DFT results

According to DFT-PBEsol, a neutral Au-on-Cd antisite (AuCd) in RbAuCdS2 (Pcca) (40-atom simulation cell) (remark: doubtful: the moment doesn't fit the electron count, so bands are partly filled on this k-mesh) has a net spin moment of the cell of 0.752 μB and a largest spin moment on one atom of 0.159 μB.
At the DFT-PBEsol level, P-site Ge (GeP) in LiHAlPO5 (P-1) (substitution level 1/4) shows a net spin moment of the cell of 1 μB and a largest spin moment on one atom of 0.236 μB.
At the OFR2 level, a neutral Li vacancy in LiH2AsOF6 (Imma) (44-atom cell) shows a net spin moment of the cell of 0.918 μB.
According to DFT-PBEsol, a neutral C-site vacancy (VC) (2-fold site) in CaC4O4 (I41/amd) (36-atom simulation cell) has a net spin moment of the cell of 2 μB and a largest spin moment on one atom of 0.606 μB.
According to BEEF-vdW, a neutral Ge interstitial (Ge_i) in VGeO4 (I-4) (30-atom simulation cell) has a net spin moment of the cell of 7 μB and a largest spin moment on one atom of 1.755 μB.
At the DFT-r2SCAN level, Se substituting for Br in a sheet of LaBrI2 (1 in 8) shows a net spin moment of the cell of 1 μB and a largest spin moment on one atom of 0.662 μB.
According to DFT-HSE06, Ni-site Cu (CuNi) (site 1 of 3) in CrNi7 (P-6m2) (substitution level 1/21) (remark: doubtful) has a net spin moment of the cell of 25.82 μB.
According to DFT-r2SCAN, Cu-site Cr (CrCu) in stannite-type Cu2ZnGeSe4 (substitution level 1/8) (remark: doubtful: the moment doesn't fit the electron count, so bands are partly filled on this k-mesh) has a net spin moment of the cell of 4.671 μB and a largest spin moment on one atom of 3.960 μB.